Computed values

[OFR2] Mg2YPt9 in P4/mmm, Cu at the Mg position (Cu_Mg), 1 in 4 (remark: doubtful: it includes the strain energy of another functional's geometry): substitution energy E_sub = 2.10 eV
[DFT (PBEsol)] LaY2ScIn4 in R-3m, neutral In-on-Y antisite, 32-atom cell: density of states within about 0.4 eV of the Fermi energy = 0.713 states/eV per atom
[DFT (LDA)] In5N2As2Sb in Cm, neutral N vacancy (V_N) (site 1 of 2), 30-atom cell, from the pure elements (remark: doubtful: it includes the strain energy of another functional's geometry): formation enthalpy = 1.03 eV
[DFT (r2SCAN)] ZnAlSbTe in R3m, (11-20) facet, 6.5 Å film: γ_surf = 0.51 J m-2
[WC] SnGeSi10 in P3m1, neutral Ge-on-Si antisite (site 5 of 10), 48-atom cell, from the pure elements (remark: doubtful: it includes the strain energy of another functional's geometry): formation enthalpy = 0.01 eV
[DFT (r2SCAN)] Nb5V2CN6 in P3m1, P at the N position (P_N) (site 2 of 6), 16.7% P: cell length a = 2.957 Å, c = 20.27 Å, average bond length at the dopant site (6 nearest neighbors) = 2.424 Å, relative change in mean atomic volume = 6.119 %
[hybrid DFT (HSE06)] LaIrGeN in P4/nmm, (100) facet, 10.1 Å film (remark: doubtful: it includes the strain energy of another functional's geometry): γ_surf = 1.40 J m-2
[MS-B86bl] Sc4STe5 in C2/m, (010) facet, 7.8 Å film: conduction band minimum below the vacuum level = 4.28 eV
[r2SCAN+D3(BJ)-ATM] tantalum arsenide in I41md, Hf at the Ta position (Hf_Ta), 1 in 18 (remark: doubtful): substitution energy E_sub = -0.81 eV
[DFT (r2SCAN)] Ti3CoRu2Si3 in Amm2: crystallographic density Dx = 6.571 g/cm3, average nearest-neighbor distance = 2.432 Å, cell length a = 3.609 Å, b = 11.02 Å, c = 6.210 Å, average distance from Co to its 12 nearest neighbors = 2.667 Å
[optB88-vdW] W8Mo in I4/mmm, neutral N interstitial, 27-atom cell, W-rich (remark: doubtful: it includes the strain energy of another functional's geometry): formation enthalpy = 1.17 eV
[DFT (r2SCAN)] Rb4PtAs2 in R-3m, (11-20) surface, 14.5 Å film: WF = 2.15 eV